First-principles data

1. initially bare Cu2O(111), after adsorbing 2.4 HCl per nm², 1.24 nm² cell: r2SCAN+rVV10 (remark: a rebuilt layer, which a real surface needn't reach) average Bader charge on added H atoms coordinated to 1 O 0.62 e, mean H-O bond length for added H bonded to 1 O 0.967 Å
2. rearranged form of bare C54-TiSi2(001), after adsorbing 3.8 O per nm², 1.57 nm² cell: r2SCAN+rVV10 (remark: a rebuilt layer, which a real surface needn't reach) avg. Bader charge, added O bonded to 1 Si and 2 Ti -1.50 e, mean O–Ti distance for added O bonded to 1 Si and 2 Ti 2.070 Å, O–Si bond length averaged over added O with 1 Si and 2 Ti neighbours 1.699 Å